1. Hf2OCl5 (I4/mmm), +2% biaxial strain in the (001) plane: DFT-r2SCAN V/N 28.3 A^3/atom
2. HfTiPd4 (Cmmm): DFT-PBEsol density of states within about 0.4 eV of the Fermi energy 0.614 states/eV per atom